Calculations on a neutral O vacancy (site 4 of 6) in LaO9Ta3 (Pnma, #62) (relative to the pure elements, supercell of 52 atoms) with hybrid DFT (HSE06) (remark: doubtful: it includes the strain energy of another functional's geometry) yield a formation energy E_f of 5.46 eV. Calculations on a neutral La vacancy (15-fold site) in La4Mg3 (P2/m, #10) (28-atom supercell, Mg-rich conditions) with DFT (PBEsol) yield a formation energy E_f of 1.68 eV. With TPSS, we obtain for a neutral Pb vacancy (site 4 of 4) in Pb7Se6Te (P-1, #2) (relative to the pure elements, supercell of 28 atoms) (remark: doubtful: it includes the strain energy of another functional's geometry) a formation energy E_f of 2.18 eV. With rVV10, we obtain for neutral interstitial Cd in CdS2Sn (P4/mmm, #123) (relative to the pure elements, supercell of 32 atoms) a formation energy E_f of 1.81 eV. Calculations on a neutral Pt vacancy in InPt2Sc2 (P4/mbm, #127) (relative to the pure elements, supercell of 30 atoms) with r2SCAN+D3(BJ)+SOC (remark: doubtful: it includes the strain energy of another functional's geometry) yield a formation energy E_f of 2.18 eV. With DFT (PBEsol), we obtain for a neutral Rh antisite on the B site in BCoRh2Sc (P4/mmm, #123) (relative to the pure elements, supercell of 30 atoms) a formation energy E_f of 3.18 eV. With DFT (r2SCAN), we obtain for a neutral Al antisite on the As site (site 1 of 3) in Al4As3Ga2Sb3 (Pm, #6) (relative to the pure elements, supercell of 24 atoms) (remark: doubtful) a formation energy E_f of 2.45 eV. With SevenNet-0 (machine-learned potential), we obtain for a neutral O interstitial defect in CHf3Si (Cmcm, #63) (relative to the pure elements, supercell of 30 atoms) a formation energy E_f of -4.13 eV. With vdW-DF3-opt1, we obtain for a neutral Zr vacancy in Ge2Ti3Zr (I4mm, #107) (relative to the pure elements, supercell of 30 atoms) (remark: doubtful: it includes the strain energy of another functional's geometry) a formation energy E_f of 3.99 eV. Calculations on a neutral B vacancy in In2AlBSb4 (P1) (32-atom cell, from the pure elements) with N12 (remark: doubtful: it includes the strain energy of another functional's geometry) yield a formation energy E_f of -1.36 eV. Calculations on a neutral Al-on-Ta antisite (next to 3 Al, 3 Fe, 9 Mn and 1 Ta) in Ta3Mn7FeAl (P3m1) (36-atom cell, from the pure elements) with MACE-MPA-0 (machine-learned potential) yield a formation energy E_f of 0.31 eV. With r2SCAN+D4+SOC, we obtain for neutral interstitial Te in SeTeZn2 (P3m1, #156) (relative to the pure elements, supercell of 36 atoms) (remark: doubtful: it includes the strain energy of another functional's geometry) a formation energy E_f of 2.11 eV. With PET-OMAD-S (machine-learned potential), we obtain for a neutral Pt vacancy (site 2 of 2) in Pt3Se8Sn (P-3m1, #164) (relative to the pure elements, supercell of 36 atoms) (remark: doubtful: it includes the strain energy of another functional's geometry) a formation energy E_f of 3.12 eV. Calculations on a neutral Pd vacancy in BaPd2SrZn2 (P-3m1, #164) (relative to the pure elements, supercell of 24 atoms) with hybrid DFT (HSE06) (remark: doubtful: it includes the strain energy of another functional's geometry) yield a formation energy E_f of 1.74 eV. Calculations on a neutral Ag vacancy (next to 3 Ag and 9 Au) in Ag4Au7Pd (P-1, #2) (relative to the pure elements, supercell of 24 atoms) with DFT (PBEsol) yield a formation energy E_f of 0.89 eV. With DFT (r2SCAN), we obtain for a neutral Ir antisite on the Te site in AsIrTe (P213, #198) (relative to the pure elements, supercell of 48 atoms) a formation energy E_f of 3.31 eV. With r2SCAN+D4+SOC, we obtain for a neutral P antisite on the Be site in BeP2Sr2 (Cmc21, #36) (relative to the pure elements, supercell of 30 atoms) (remark: doubtful: it includes the strain energy of another functional's geometry) a formation energy E_f of 1.02 eV. Calculations on a neutral O interstitial defect in Bi2InSr (P4/mmm, #123) (relative to the pure elements, supercell of 32 atoms) with r2SCAN+D4 yield a formation energy E_f of -2.27 eV. Calculations on a neutral In antisite on the Ba site in BaCu2InS4 (I-42m, #121) (relative to the pure elements, supercell of 32 atoms) with r2SCAN+rVV10+SOC (remark: doubtful: it includes the strain energy of another functional's geometry) yield a formation energy E_f of 4.65 eV. Calculations on a neutral Se vacancy (next to 3 Ba, 1 Ca and 2 Sr) in Ba2CaSe4Sr (P2/m, #10) (relative to the pure elements, supercell of 32 atoms) with DFT (r2SCAN) yield a formation energy E_f of 5.15 eV. With vdW-DF, we obtain for a neutral P vacancy in BaP3Zn3 (Pm-3n, #223) (relative to the pure elements, supercell of 28 atoms) (remark: doubtful: it includes the strain energy of another functional's geometry) a formation energy E_f of 0.55 eV. Calculations on a neutral Se antisite on the P site in LaPSeSr (R3m, #160) (relative to the pure elements, supercell of 28 atoms) with DFT (PBEsol) (remark: doubtful) yield a formation energy E_f of -1.52 eV. Calculations on a neutral P-on-Sb antisite (site 1 of 3) in Ga8PAs4Sb3 (R3m) (48-atom cell, from the pure elements) with PET-OMat-S+D3(BJ) (machine-learned potential) yield a formation energy E_f of -0.74 eV. With r2SCAN+SOC, we obtain for a neutral Nb vacancy (site 1 of 2) in C2GeNb4Sb (P-6m2, #187) (relative to the pure elements, supercell of 32 atoms) (remark: doubtful: it includes the strain energy of another functional's geometry) a formation energy E_f of 2.47 eV.